cubic Ag (Fm-3m), (V_{Ag}–Mn_{Ag}) defect complex, in the lowest-lying minimum on its diffusion path | RPBE | local moment of the impurity atom: 4.3 μ_B | defect-induced magnetic moment change ΔM: 4.5 μ_B
rock-salt TiN, (V_{Ti}–Mn_{Ti}) defect complex, in the lowest-lying minimum on its diffusion path | r2SCAN meta-GGA (remark: not checked against measurements) | local moment of the impurity atom: 3.8 μ_B | defect-induced magnetic moment change ΔM: 4.2 μ_B